## Sr2Cu3O4Cl2 in I4/mmm, no. 139
r²SCAN results
bulk modulus: 64 GPa

## Ca2Pd7Zn10 in R3m, no. 160
r²SCAN results
volume: 16.0 Å³/atom

## AgCrF6 in P-1, no. 2
r2SCAN+U results
net moment: 0.12 μB/atom

## LiNbBr6 in R-3, no. 148
r2SCAN+D4 results
net moment: 0.00 μB/atom

## La3GeC in P4/mmm, no. 123
r²SCAN results
energy of formation: -0.44 eV/atom

## Eu2SiO4 in C2/m, no. 12
the free ion's multiplets results
free f ion's effective moment at 300 K: 7.9 μB

## Cs3AgSn4 in Pmmn, no. 59
mBJ results
calculated excess of the least direct gap over the band gap in mBJ: 0.40 eV

## CeLu2Sc2Al5 in R-3m, no. 166
r²SCAN results
bulk modulus: 71 GPa

## Lu4Pt7Ge6 in Im-3m, no. 229
r²SCAN results
volume: 17.5 Å³/atom

## TlCuFe2Se4 in P4_122, no. 91
r2SCAN+rVV10 results
volume: 25.3 Å³/atom

## TiGeSi in Cmcm
r2SCAN+rVV10 results
net moment: 0.00 μB/atom

## BaHf(BO3)2 in P21/m
GGA-PBE results
net moment: 0.00 μB/atom